DFT results

Compound & Space group & System & Theory & Remark & Result \\
\hline
bare Mo(110) & - & reaction Mo(CO)6 → Mo(CO)5* + CO* at a full inhibitor layer of 1,3-dimethylimidazol-2-ylidene (bound by IMe → C5H7N2* + ½ H2; 2.6 per nm²), less one molecule per cell,, 1.54 nm² cell, gas at 10 Pa & transition-state theory on r²SCAN+rVV10 & not checked against measurements; from a constrained structure, not a true saddle; with estimated vibrations & log k$_{b}$ (base 10, backward reaction, s⁻¹) at 250 °C 9.1; log10 of the reactive uptake coefficient at 250 °C 0.0 \\
GaCl + NH$_{2}$⁺ product channel in the gas-phase dissociation of GaCl(NH$_{2}$)⁺ & - & - & ωB97M-V//ωB97X-D3(BJ) & not checked against measurements & dissociation energy at 0 K 4.98 eV \\
Si(100) 2×1 with both atoms of every dimer bearing one H, and F in place of 5.1 H per nm² & - & 1.18 nm² surface cell & r²SCAN+rVV10 & - & back bonds broken per computational cell 0.0 \\
gas-phase dissociative electron attachment e⁻ + CH2SiMe3 → CH3Si(CH)(CH3)2 + H⁻ & - & parent molecule: trimethylsilylmethyl radical & PBE0-D3(BJ)//ωB97X-D3(BJ) & not checked against measurements & E$_{th}$ (thermochemical, 0 K) 3.71 eV \\
gas-phase reaction SiMe3(NHiPr) → SiHMe3 + HN=CMe2 & - & - & r²SCAN-D4//PBE0-D3(BJ) & not checked against measurements & ΔrH(298 K) 133.6 kJ/mol \\
titanium disilicide & Fddd & suspended (010)-oriented film, 0.62 nm in thickness,, slab of 9 atomic planes with two silicon-terminated surfaces, each cut 0.72 Å above the next titanium plane, indexed with a shortest and c longest & r²SCAN & - & electronic density of states at the Fermi energy, N(E$_{F}$) 0.530 states/(eV atom) \\
second transition state in the aqueous cleavage of the Si-Si bond of SiH-Si under the dimer of a nine-atom cage cut from Si(100) and capped with H (a cluster model of silicon) by water & - & 3 further explicit waters, in pure water, direct path with no adduct; at this point: 2 H transfers & B3LYP-D4/C-PCM & - & Si–Si distance to the leaving group 3.910 Å; imaginary frequency magnitude 1015 1/cm \\
a-SiO$_{2}$ with OH coverage of 4.1 nm⁻² & - & N atom (in C6H16NSi; bonded to 2 C and Si; accepting an H bond from O) of the adsorbed product of the step O-H* + SiMe3(NEt2) → O-SiMe2(NEt2)* + CH4, coverage = 0.69/nm2 & r²SCAN+rVV10 & one small patch, and a learned potential made the glass; the surface is metastable, as it has a lower form; the product may have lower forms & N-C bond distance 1.48 Å; N-Si bond distance 1.76 Å; H···A contact length of the accepted hydrogen bond (D = O) 1.75 Å; height along the surface normal, measured from the adsorbate-free slab's topmost heavy atom 0.4 Å \\